DFT results

Compound & Space group & System & Functional & Result & experimental value \\
\hline
cubic BaZrO3 & Pm-3m & - & r2SCAN & density 6.176 g/cm^3; mean nearest-neighbour distance 2.277 angstrom; lattice parameter a 4.205 angstrom; mean distance d$_{avg}$ of the 4 nearest atoms from the Ba site 2.973 angstrom & density 6.26 g/cm³ (cubic, theoretical density), a = 4.193 Å (cubic perovskite) \\
PbGe$_3$ & #186 & - & RPBE & density of states within about 0.2 eV of the Fermi energy 0.158 states/eV per atom & - \\
Zr$_2$Ti$_2$NbN$_5$ & #71 & biaxially strained by +3% in the (100) plane & r2SCAN & lattice parameter a 3.066 angstrom; b-axis length 4.574 angstrom; c lattice constant 16.10 angstrom; density 6.489 g/cm^3; mean nearest-neighbour distance 2.197 angstrom; minimum first-shell distance around Zr 2.227 angstrom & - \\
SnP & #225 & with the lattice vectors of SnAs & PBEsol & mean nearest-neighbour distance 2.855 angstrom; mean distance d$_{avg}$ of the 6 nearest atoms from the P site 2.855 angstrom & - \\
VMoN$_2$ & #164 & biaxially strained by -1.5% in the (0001) plane & CHGNet 0.3.0 (machine-learned potential) & lowest q = 0 optical phonon frequency ν$_{opt}$ (minus sign if imaginary) 95.91 cm-1 & - \\
GaAlAs$_2$ & #26 & - & PBEsol & harmonic average of the effective mass of holes over crystal directions 0.185 mₑ & - \\
AgBiO$_2$ & #15 & - & PBE & mean distance d$_{avg}$ of the 6 nearest atoms from the Ag site 2.742 angstrom & - \\
ZrSnS$_2$Se$_2$ & #8 & +2.4% biaxial (100) strain at constant perpendicular cell length & r2SCAN+D3(BJ) & mean nearest-neighbour distance 2.619 angstrom; minimum first-shell distance around Se 2.690 angstrom; maximum distance from Se to its first-shell neighbors 2.814 angstrom & - \\
LiSbOSe & R3m & on the lattice of LiSbOS & PBE & computed electronic band gap 1.32 eV & - \\
BaCaTi2O6 & Fm-3m & - & PBEsol & mean atomic volume 12.0 Å^3/atom & - \\
B2NP & Cmm2 & - & HSE06@PBE & computed electronic band gap 1.16 eV & - \\
B2 ScCd & Pm-3m & - & rev-vdW-DF2 & bulk modulus K 71 GPa & - \\
TiTaNb$_2$N$_4$ & #156 & - & PET-MAD-S 1.6 (machine-learned potential) & formation energy -1.49 eV atom⁻¹ & - \\
CdSnSbBi & #25 & biaxially strained by -1% in the (100) plane & rev-vdW-DF2 & maximum distance from Sn to its first-shell neighbors 3.620 angstrom; ε$_⊥$ (normal to the (100) plane) 1.303 % & - \\
TiTaCo$_6$ & #123 & -2% uniaxial deformation along [100] & PBEsol & density of states within about 0.2 eV of the Fermi energy 1.124 states/eV per atom; E$_{strained}$ − E$_{unstrained}$ 3.569 meV/atom; uniaxial tensile stress (negative in compression) -4.890 GPa & - \\
Ti$_3$V$_3$C$_2$N$_4$ & #12 & biaxially strained by +1.2% in the (001) plane & PET-OMat-S (machine-learned potential) & mean atomic volume 9.5 Å^3/atom & - \\